We ran LAK on r2SCAN geometries on an O atom (bonded to 2 Ga and 1 Zn; 2.79 Å from the defect) at interstitial H (charge -1; as a hydroxyl; nearest metals Ga at 2.5 Å, Ga at 2.5 Å, Ga at 2.6 Å, Ga at 3.0 Å and Ga at 3.1 Å) in non-crystalline Ga-Zn oxide of metal composition Ga:Zn = 2:1 (remark: such values missed their lab check; a learned potential made the glass; metals trap two of the electrons; includes a lasting rearrangement of the glass) and found that its quadrupole coupling C_Q of ¹⁷O is 5.17 MHz.

When an O atom (bonded to 2 In and 1 Ga at 1.85 to 2.36 Å) in non-crystalline In-Ga oxide of metal composition In:Ga = 1:5 (undefected host, quenched structure no. 8) is calculated with r2SCAN with semicore states (remark: such values missed their lab check; a learned potential made the glass), the quadrupole coupling C_Q of ¹⁷O is 4.70 MHz.